First-principles data

r2SCAN gives Li2BaCu2P2 in R-3m an absorption of a small sphere in water (400 to 700 nm) of 10 μm²/μm³ and an absorption of a small sphere in water (700 to 1350 nm) of 2.7 μm²/μm³.

r2SCAN+rVV10 predicts that (NH4)2C4N12 in C2/m has a formation energy of 0.09 eV/atom.

r2SCAN+rVV10 gives BiSbTe2S in R3m a gap slope with pressure of -129 meV/GPa, a calculated gap slope with log volume of 3.66 eV, a calculated least direct gap slope with log volume of 3.66 eV and a hydrostatic bulk modulus of 28.3 GPa.

r2SCAN gives Sr3AgIn3 in C2/m a bulk modulus of 33 GPa.